Calculated properties

hybrid DFT (HSE06) gives NaNiPdO4 (Imma) a calculated energy band gap of 1.91 eV.
r2SCAN+rVV10 gives Bi2PtCs5 (R-3m) an enthalpy of formation of -0.46 eV atom⁻¹.
DFT (r2SCAN) predicts that BiSnPd2 (Pbcm) has a L* (CIELAB colour) of 86, a color coordinate a* of 2, a b* coordinate in CIELAB colour space of 8 and a chroma (C*ab) of 9.
r2SCAN+SOC gives Cu10Te4S13 (Cm) a spin splitting of the valence band of 0.00 meV, a coefficient α of the SOC-induced valence-band spin splitting of 0.07 eV Å, a CB spin splitting of 5 meV and a k-linear conduction-band spin-splitting coefficient of 0.09 eV Å.
DFT (r2SCAN) predicts that Mo5WV6 (Immm) has a Fermi-level DOS including spin-orbit effects of 0.66 per eV per atom.
DFT (r2SCAN) predicts that NiMnAs6 (C2/m) has a d(log moment)/d(log volume) of 3.85 and a bulk modulus under hydrostatic loading of 59.0 GPa.
r2SCAN+rVV10 gives Tl5Se2Br (I4/mcm) an average Bader volume per Tl atom of 29.0 Å3, an average Bader volume per Se atom of 30.8 Å3 and an average Bader volume per Br atom of 33.5 Å3.
r2SCAN+U gives PuLiF6 (R-3) a mean Bader charge on lithium atoms of 0.93 e, a mean Bader charge on plutonium atoms of 3.00 e and a mean Bader charge on fluorine atoms of -0.65 e.
DFT (r2SCAN) predicts that Hg2Pt (P4/mmm) has a PDOS(EF) of platinum 5d orbitals per eV per atom of Pt of 0.26 and a PDOS(EF) of mercury 5d orbitals per eV per atom of Hg of 0.016.
hybrid DFT (HSE06) gives Au2PtPd2 (C2/m) a calculated energy band gap of 0.00 eV.
DFT (r2SCAN) predicts that CrCo5P (P4/mmm) has a volume magnetization μ0M of 0.28 T and a spin polarization at the Fermi level of -83 %.
DFT (r2SCAN) predicts that Ag2PdF (P4/mmm) has a mean Bader charge on palladium atoms of -0.10 e, a mean Bader charge on silver atoms of 0.42 e and a mean Bader charge on fluorine atoms of -0.74 e.
r2SCAN+rVV10 gives C8H12O8Si (P-421c) a NN H–C separation of 1.09 angstrom, a NN C–O separation of 1.21 angstrom and a NN Si–O separation of 1.64 angstrom.
r2SCAN+rVV10 predicts that Ga2S3 (Cmc21) has a m*_DOS,h of 3.6 m_e, an effective DOS Nv (T = 300 K) of 1.7e+20 cm^-3 and a ΔE(VB1–VB2) of 0.03 eV.
DFT (r2SCAN) gives RuSnLi4O6 (C2) a Ru magnetic moment of 1.15 μB.
DFT (r2SCAN) gives Al4ZrSc5 (P4/mmm) an occupation n_3d per Sc atom of 1.9, a barycentre of the filled part of the Sc 3d band referenced to the Fermi energy of -1.64 eV, an occupation n_4d per Zr atom of 3.2, a barycentre of the filled part of the Zr 4d band referenced to the Fermi energy of -1.10 eV, an occupation n_3p per Al atom of 2.4 and a barycentre of the filled part of the Al 3p band referenced to the Fermi energy of -2.59 eV.
r2SCAN+rVV10 gives Ba2AlSbS5 (Pnma) a K/G of 1.72, a speed of longitudinal sound waves of 3.88 km s⁻¹, a vt of 2.22 km s⁻¹, an average sound velocity of 2.47 km s⁻¹, a Debye temperature of 245 K and a κph,min of 0.52 W/(m·K).
r2SCAN+U shifted to the HSE06 gap predicts that KMnInF6 (P-31c) has a photon energy at which the direct absorption coefficient reaches 1 μm⁻¹ of 5.83 eV, a calculated onset–gap separation (E_onset − E_gap) of 1.50 eV, a photon energy at which the direct absorption coefficient reaches 10 μm⁻¹ of 7.97 eV, a linear absorption coefficient (direct transitions, 589 nm) of 0.00 per μm and a theoretical maximum power conversion efficiency of a 0.5 μm thick solar cell from direct absorption of 0.0 %.
DFT (r2SCAN) gives Zr3ScC2S2 (P3m1) an average interband contribution to Im(ε) in the 800–2500 nm range of 20.
r2SCAN+U gives Na2U(PO4)2 (P-3) an EFG Vzz (Na) of -1.99 ×10²¹ V/m², an EFG asymmetry parameter η at the Na site of 0.00, an absolute value of eQV_zz/h at the sodium nucleus of 5.02 MHz, a maximum sodium nuclear quadrupole resonance (NQR) frequency of 2.51 MHz, an EFG Vzz (P) of -3.23 ×10²¹ V/m² and an EFG asymmetry parameter η at the P site of 0.00.
DFT (r2SCAN) gives Ni4SrSb12 (Im-3) a single-crystal elastic constant C11 of 137 GPa, a single-crystal elastic constant C12 of 47.5 GPa and a single-crystal elastic constant C44 of 24.6 GPa.
DFT (r2SCAN) gives GaIrRuFe (F-43m) an occupation n_4s per Ga atom of 1.2, a barycentre of the filled part of the Ga 4s band referenced to the Fermi energy of -7.61 eV, an occupation n_4p per Ga atom of 2.4 and a barycentre of the filled part of the Ga 4p band referenced to the Fermi energy of -4.15 eV.
DFT (r2SCAN) gives CrCuSrS3 (Cmcm) a slope of Eg versus pressure of 26.8 meV/GPa, a calculated dE_g/d ln V of -1.90 eV, a calculated hydrostatic deformation potential of the lowest direct gap (dE/d ln V) of -1.79 eV, a d(log moment)/d(log volume) of 0.37 and a bulk modulus under hydrostatic loading of 70.8 GPa.
DFT (r2SCAN) gives InCo3Ge2 (P6/mmm) an ε″ (interband, 3 eV) of 10 and an ε″ (interband, 5 eV) of 14.